[DFT-HSE06] Mg₂Cd₂TeSe₃ (#5) (remark: doubtful: it includes the strain energy of another functional's geometry): energy relative to the composition-weighted average of MgCdTe₂ and MgCdSe₂ in their I-42d forms = 9.274 meV/atom